Simulation summary

Q: What does r²SCAN give for YMnRu in Imma?
A: The ΔEf is -0.29 eV atom⁻¹.

Q: What does r²SCAN give for CaGaSn₂ in P4/mmm?
A: The imaginary part of the interband dielectric function at 0.5 eV is 125, the imaginary part of the interband dielectric function at 0.75 eV is 49, the imaginary part of the interband dielectric function at 1 eV is 40, the imaginary part of the interband dielectric function at 1.25 eV is 38, the imaginary part of the interband dielectric function at 1.5 eV is 35 and the imaginary part of the interband dielectric function at 2 eV is 24.

Task: estimate the r2SCAN+rVV10 result for RbPaBr₅ in C2/c.
Answer: mean Rb Bader volume 30.2 Å³, mean Pa Bader volume 21.0 Å³ and mean Br Bader volume 40.6 Å³

Task: estimate the r²SCAN result for ordered Ba₀.₅Sr₀.₅Ni₂Ge in P-6m2.
Answer: L* (CIELAB colour) 73, CIE a* -1, b* (CIELAB color) -2 and CIELAB chroma 2

Task: estimate the r²SCAN result for Ni₇Pt₅ in C2/m.
Answer: dNN(Ni–Ni) 2.46 angstrom, shortest Ni–Pt distance 2.53 angstrom and dNN(Pt–Pt) 2.65 angstrom

Task: estimate the r²SCAN result for SrNpN3 in C2/m.
Answer: splitting of the top two valence bands 0.31 eV

Q: What does r²SCAN give for Y₄FeSn in P-1?
A: The local magnetic moment on Fe is 2.47 μ_B and the local magnetic moment on Sn is -0.05 μ_B.

Task: estimate the r²SCAN result for Co₄Ni₇Ir in P-1.
Answer: electronic density of states at the Fermi level N(EF) 0.86 per eV per atom

Q: What does r2SCAN+U give for MgNiMn₃O₈ in R-3m?
A: The electron effective mass for density of states calculations is 2.5 m_e, the Nc at room temperature is 1e+20 cm^-3, the energy offset of the next same-spin conduction band is 0.03 eV, the separation between the spin-up and spin-down conduction band minima is 0.54 eV, the hole effective mass mh* is 2.4 m_e and the valence band DOS mass is 4.0 m_e.

Q: What does r²SCAN give for Sc₅Se₆ in C2/m?
A: The (ρλ)_max (worst transport axis) is 20.9 ×10⁻¹⁶ Ω m².

Task: estimate the r²SCAN result for Ti₅CuSb₂ in I4/mcm.
Answer: ΔEf -0.45 eV atom⁻¹

Q: What does r²SCAN give for Ru₂HfSi in P4/mmm?
A: The (ρλ)_max (worst transport axis) is 146 ×10⁻¹⁶ Ω m².

Q: What does r²SCAN give for Sc₃CuC₄ in Immm?
A: The real permittivity ε′ at 633 nm is 0.69 and the ε2 at 633 nm is 11.

Task: estimate the r²SCAN result for LaRuIrP₂ in P4/nmm.
Answer: ΔEf -1.16 eV atom⁻¹

Q: What does r²SCAN give for K₃InO₃ in P-1?
A: The electron effective mass for density of states calculations is 0.47 m_e, the Nc at room temperature is 8.2e+18 cm^-3, the energy of the next conduction band above the lowest one is 2.63 eV, the hole effective mass mh* is 24 m_e, the valence band DOS mass is 20 m_e and the effective density of states at the valence band edge at room temperature is 2.3e+21 cm^-3.

Q: What does r²SCAN give for ScNi3P2 in C2/m?
A: The average volume per atom is 12.5 Å³/atom.